| formula | symmetry | case | functional | remark | result | measured |
|---|---|---|---|---|---|---|
| BaPtZn3 | I4mm | neutral Zn vacancy (4-fold site), 25-atom cell, from the pure elements | DFT-PBEsol | - | E$_{form}$ 0.8 eV | - |
| Sr7In3O2 | P2/m | Zn substituting for In (next to 2 In and 10 Sr), 1 in 6 | r2SCAN+SOC | doubtful: it includes the strain energy of another functional's geometry | energy of substitution 1.2 eV | - |
| LaYPd$_{2}$ | P4/mmm, #123 | silver incorporated on the palladium sublattice, 1/16 substitution | DFT-r2SCAN | - | average DOS within approximately ±0.4 eV of the Fermi level 0.748 states/eV per atom | - |
| Pd$_{4}$Pt$_{4}$Si | Cm, #8 | - | PET-MAD-S 1.6 (machine-learned potential) | - | heat of formation -0.2 eV per atom | - |
| PbSi7C2 | Cm | - | DFT (LDA) | - | average DOS within approximately ±0.4 eV of the Fermi level 0.092 states/eV per atom | - |
| Nb$_{7}$Au | P4/mmm, #123 | tantalum incorporated on the niobium sublattice (site 3 of 3), 1/28 substitution | DFT-r2SCAN | - | average DOS within approximately ±0.4 eV of the Fermi level 0.841 states/eV per atom | - |
| Ta2O5 | Cmmm | Au substituting for Ta, 1 in 8 | DD-r2SCANH | - | calculated largest E$_{g}$ near the Fermi energy 2.648 eV; calculated HOMO-LUMO gap 2.648 eV | undoped Ta2O5 (phase not stated): band gap 4.0 eV (approximate) |
| YZnRhGe2 | I-4m2 | (100) surface, 4.0 Å film | HSE12s | - | average DOS within approximately ±0.2 eV of the Fermi level 0.339 states/eV per atom | - |
| K$_{2}$CdGeSe$_{4}$ (100) surface | I$\bar{4}$2m, #121 | film thickness 7.9 Å | DFT-HSE06 | - | calculated band gap 3.2 eV | - |
| Ti2Rh6B | Fm-3m | (111) surface, 13.5 Å film | DFT-PBEsol | - | vacuum work function 5.3 eV | - |
| ordered Ga$_{0.75}$Al$_{0.25}$P$_{0.5}$As$_{0.5}$ | Pm, #6 | - | DFT-r2SCAN | - | calculated largest E$_{g}$ near the Fermi energy 1.656 eV; calculated HOMO-LUMO gap 1.656 eV | - |
| ordered NbWS$_{2.5}$Se$_{1.5}$ | Pm, #6 | tellurium incorporated on the selenium sublattice (site 1 of 3), 1/6 substitution | HSE06+D3(BJ) | doubtful: the cell isn't fully relaxed | average DOS within approximately ±0.4 eV of the Fermi level 0.302 states/eV per atom | - |
| ordered SrNiSn$_{1.75}$Si$_{0.25}$ | Cm, #8 | - | DFT-r2SCAN | - | longitudinal sound speed in the polycrystalline material 4.223 km s⁻¹; polycrystalline transverse sound velocity 2.353 km s⁻¹; Debye temperature Θ$_{D}$ from the average sound velocity 272.0 K | - |
| ordered Hg$_{0.8}$Zn$_{0.2}$S (100) surface | I$\bar{4}$m2, #119 | film thickness 8.1 Å | DFT-HSE06 | - | calculated minimum direct energy gap 1.752 eV | - |
| ordered Zr$_{0.5}$Ti$_{1.5}$Ge (100) surface | I4mm, #107 | film thickness 5.6 Å | r2SCAN+SOC | - | calculated band gap 0.0 eV | - |
| Pt$_{2}$CuAl | P4/mmm, #123 | lithium incorporated on the copper sublattice, 1/8 substitution | DFT-r2SCAN | - | average DOS within approximately ±0.4 eV of the Fermi level 0.218 states/eV per atom | - |